* As2Ba3H3Mg3Sb (R3): DFT (PBEsol) theoretical band gap 1.44 eV
* SiV (P213), on the lattice of WSi: rev-vdW-DF2 density of states within about 0.2 eV of the Fermi level 0.577 states/eV per atom
* AuHfNbTa (F-43m): DFT (LDA) density of states within about 0.2 eV of the Fermi level 0.835 states/eV per atom, mean Fermi velocity 3.423 10⁵ m/s
* Hg4MgS4Se (R3m), +0.8% biaxial strain in the (0001) plane: hybrid DFT (HSE06) volume 26.2 Å³ per atom
* CGe3 (P63mc): rev-vdW-DF2 formation energy 0.59 eV per atom
* AsLaS2 (P1), on the lattice of ScAsS2: hybrid DFT (HSE06) theoretical band gap 0.25 eV
* Ge2Ni6Si (P-62m): MACE-MPA-0 (machine-learned potential) (remark: without LO-TO splitting) highest zone-center phonon 366 cm⁻¹
* Au3Ca6Pd2Sb (Immm): r²SCAN+D3(BJ) volume 23.1 Å³ per atom
* RbKCd2As2 (P4mm): PET-OMAD-S (machine-learned potential) formation energy -0.41 eV per atom
* CaPt3SrZn (R3m), -0.75% uniaxial strain along [1-100]: MACE-MPA-0 (machine-learned potential) energy relative to the unstrained cell 0.442 meV/atom, uniaxial stress, positive in tension -0.963 GPa
* Co2NbRh (P4/mmm): DFT (LDA) density of states within about 0.2 eV of the Fermi level 0.928 states/eV per atom, mean Fermi velocity 3.032 10⁵ m/s, Drude plasma energy (mean over directions) 4.831 eV, Drude plasma energy (in the basal plane) 4.754 eV, Drude plasma energy (along c) 4.981 eV, resistivity times mean free path, ρλ (mean over directions) 8.792 10⁻¹⁶ Ω m²
* IrPTe (Pmn21): PET-OMat-S+D3(BJ) (machine-learned potential) shear modulus (Hill average) 88.12 GPa, Young's modulus (Hill average) 223.7 GPa, Poisson's ratio (Hill average) 0.270, longitudinal speed of sound in a polycrystal 5.225 km/s, transverse speed of sound in a polycrystal 2.935 km/s, elastic Debye temperature 364.5 K
* KIBr2 (P63/mmc): DFT (r2SCAN) hole mass (harmonic mean over directions) 2.000 m_e
* BaCuSn (P-6m2): AM05 (remark: doubtful: it includes the strain energy of another functional's geometry) formation energy -0.34 eV per atom
* L12 FePt3 (Pm-3m): SevenNet-0 (machine-learned potential) (remark: not the ground state) lowest optical phonon at the zone centre (negative if imaginary) 72.16 cm⁻¹
* ScAu2Zn (Fm-3m): hybrid DFT (HSE06) formation energy -0.64 eV per atom
* BiNiY (P63/mmc): DFT (r2SCAN) formation energy -0.59 eV per atom
* MgO6Ta2 (P42/mnm), -1.6% uniaxial strain along [110]: rMS-RPBEl energy relative to the unstrained cell 3.489 meV/atom, uniaxial stress, positive in tension -5.674 GPa
* AlO4W (Cmmm), +3.6% biaxial strain in the (010) plane: MACE-MPA-0 (machine-learned potential) (remark: doubtful: it relaxed to a cell whose proportions differ from the given one's by over 8%) lowest optical phonon at the zone centre (negative if imaginary) -101.1 cm⁻¹
* AsIn6P2Sb3 (C2/m): hybrid DFT (HSE06) volume 24.6 Å³ per atom
* GeSi3Sn6 (R3m), at 4.5 GPa: DFT (PBEsol) lowest optical phonon at the zone centre (negative if imaginary) 23.51 cm⁻¹
* Al2In2ScZr3 (I4mm): PET-MAD-S 1.6 (machine-learned potential) formation energy -0.48 eV per atom
* Ga2MgSSeTe2 (P1): hybrid DFT (HSE06) theoretical band gap 2.35 eV
* BaC2Fe2 (I4/mmm), +1.5% biaxial strain in the (001) plane: DFT (LDA) volume 13.5 Å³ per atom
* Ba2MgCl6 (P-62m): PBE0-1/3+SOC volume 25.4 Å³ per atom
* Al4InSb5 (Cm): hybrid DFT (HSE06) bulk modulus 54 GPa
* Fe3MoSi2 (P4/mmm), +0.8% uniaxial strain along [001]: DFT (r2SCAN) lowest optical phonon at the zone centre (negative if imaginary) 146.6 cm⁻¹
* Ga3ZnZr2 (R-3m): DFT (PBEsol) theoretical band gap 0.00 eV
* Mo4N2PSn (P-6m2): MACE-MPA-0 (machine-learned potential) (remark: doubtful: it relaxed to a cell whose proportions differ from the given one's by over 8%) formation energy -0.16 eV per atom
* Sc2Se (I4/mmm), on the lattice of Sc2Te: DFT (r2SCAN) density of states within about 0.2 eV of the Fermi level 0.883 states/eV per atom
* BBaKO3 (C2/m): DFT (r2SCAN) (remark: doubtful) hole mass (harmonic mean over directions) 3.757 m_e
* AgAl2CuO4 (P-6m2), +0.5% biaxial strain in the (0001) plane: rMS-RPBEl volume 10.8 Å³ per atom